Simulation summary

| crystal | space group | method | result |
|---|---|---|---|
| Zr4CoNiAs2 | Pm | r2SCAN | Zr 4d partial density of states at the Fermi level per eV per Zr atom 0.65; Co 3d partial density of states at the Fermi level per eV per Co atom 0.50; Ni 3d partial density of states at the Fermi level per eV per Ni atom 0.38; As 4s partial density of states at the Fermi level per eV per As atom 0.008; As 4p partial density of states at the Fermi level per eV per As atom 0.078 |
| GdCuPb | P6_3/mmc, hexagonal | r2SCAN | Gd 5d orbital occupancy per atom 2.1; barycentre of the filled part of the Gd 5d band referenced to the Fermi energy -2.23 eV; Gd 4f orbital occupancy per atom 7.0; barycentre of the filled part of the Gd 4f band referenced to the Fermi energy -5.80 eV; Cu 3d orbital occupancy per atom 9.7; barycentre of the filled part of the Cu 3d band referenced to the Fermi energy -3.02 eV |
| C15H15BrO3 | P2_1, monoclinic | r2SCAN+rVV10 | principal EFG component V_zz at the Br site 74.7 ×10²¹ V/m²; bromine electric field gradient (EFG) asymmetry parameter 0.13; Br quadrupolar coupling magnitude 558 MHz; max. NQR freq. (Br) 280 MHz |
| Na2LiTlCl4 | Cmcm | r2SCAN+rVV10 | formation enthalpy -1.88 eV per atom |
| Y3Au2Ge4 | C2/m, monoclinic | r2SCAN | elastic stiffness C11 147 GPa; elastic stiffness C12 71.8 GPa; elastic stiffness C13 57.1 GPa; elastic stiffness C22 181 GPa; elastic stiffness C23 62.3 GPa; elastic stiffness C33 176 GPa |
| IrPtGe | F-43m, cubic | r2SCAN | interband ε_2 at 0.5 eV 19; interband ε_2 at 0.75 eV 15; interband ε_2 at 1 eV 17; interband ε_2 at 1.25 eV 17; interband ε_2 at 1.5 eV 17; interband ε_2 at 2 eV 19 |
| VMn2B4 | Immm, orthorhombic | r2SCAN | μ_0M_s 0.93 T; spin polarization P at the Fermi energy -20 % |
| Rh3Zn5 | I4/mmm, tetragonal | r2SCAN | Drude plasma frequency 5.47 eV; Fermi velocity v_F (rms) 7.99 ×10⁵ m/s; product of resistivity and mean free path 13.6 ×10⁻¹⁶ Ω m²; lowest plasma frequency ω_p 4.67 eV; maximum plasma energy ħω_p 5.82 eV; ρ_0λ along the best axis 11.7 ×10⁻¹⁶ Ω m² |